1. rhombohedral MgSc2Hf(10-10) (R-3m), thickness t = 3.7 Å: r2SCAN+SOC (remark: doubtful: a label or description may not fit the structure that was computed) workfunction 3.53 eV
2. Ca4Zn3Sn (R-3m), (10-10) surface, 6.0 Å film: r2SCAN meta-GGA workfunction 2.92 eV
3. TiNbCAs (P-3m1), (11-20) surface, 6.5 Å film: r2SCAN meta-GGA workfunction 4.25 eV
4. hexagonal Ru4Rh3(0001) (P63/m), thickness t = 4.3 Å: r2SCAN meta-GGA workfunction 5.08 eV